formula	space group	system	functional	remark	⁴⁷Ti isotropic hyperfine coupling constant [MHz]	dipolar hyperfine constant T for ⁴⁷Ti (A∥ = a_iso + 2T) [MHz]
rutile TiO2	P42/mnm	Ru on Ti's site, charge 0, spin 1, about D2h symmetry, nucleus: Ti with 6 O at 1.91 to 1.99 Å, 2.93 Å from the atom with the most spin, mean of 2 alike	HSE	hardly checked against measurements for such a metal	0.29	-0.18